{"compound": "MgCa2Te3", "space_group": "P2/m", "method": "r²SCAN+rVV10", "bulk modulus [GPa]": 36}
{"compound": "MgCd2Sb6", "space_group": "F222", "method": "r²SCAN+rVV10", "bulk modulus [GPa]": 35}